Computed values

We ran ωB97M-V/SMD//B3LYP-D4 on aqueous OH⁻ cleavage of the B-N bond of the B(NH2)2-NHB(NH2)2 cluster, a model of boron nitride (3 added explicit waters, c(etchant) = 1 mol/L, along the associative path) (remark: this method missed its lab check) and found that its electronic energy of the exit-channel complex relative to the separated-reactant asymptote is -73.6 kJ mol⁻¹.
We ran ωB97M-V/SMD//B3LYP-D4 on Si–Sb bond breaking in the Sb-doped Si model cluster Si(OH)3–SbH2 by OH⁻ in water (3 added explicit waters, c(etchant) = 1 mol/L, along the associative path) (remark: this method missed its lab check) and found that its electronic energy of the exit-channel complex relative to the separated-reactant asymptote is -155.1 kJ mol⁻¹.